Computed values

We ran DFT-r2SCAN on Sm<sub>2</sub>ZrS<sub>5</sub> (space group Pnma, No. 62) (300 K) and found that its κ<sub>L</sub> is 2.9 W/m·K, its phonon thermal conductivity of the isotopically pure crystal is 3.0 W/m·K, its κ<sub>ph</sub> with boundary scattering for 100 nm grains is 2.0 W/m·K, its lattice thermal diffusivity (D<sub>lat</sub>) is 1.6 mm²/s, its volumetric heat capacity at constant volume is 1.80 MJ/(m³ K) and its mode-heat-capacity-weighted average anharmonic linewidth as a percentage of frequency is 1.7.

When K<sub>2</sub>TeS<sub>3</sub> (space group P2<sub>1</sub>/c, No. 14) (300 K) is calculated with r2SCAN+rVV10, the phonon frequency below which 50% of the heat is carried is 28 cm^-1 and the phonon frequency below which 90% of the heat is carried is 89 cm^-1.

When Ca<sub>4</sub>Hf<sub>4</sub>O<sub>11</sub> (space group Pm, No. 6) is calculated with DFT-r2SCAN (remark: signs depend on the cell's orientation), the EO coefficient r33 is 1.21 pm/V, the EO coefficient r62 is 0.81 pm/V, the EO coefficient r21 is 0.80 pm/V and the EO coefficient r23 is -0.14 pm/V.

When beta-LiRhO<sub>2</sub> is calculated with DFT-r2SCAN, the wavenumber ν̃ of the most intense IR line is 473 cm^-1, the infrared intensity I<sub>IR</sub> of the strongest IR-active phonon is 987 km/mol, the total IR intensity is 2735 km/mol and the highest polar LO phonon frequency is 621 cm^-1.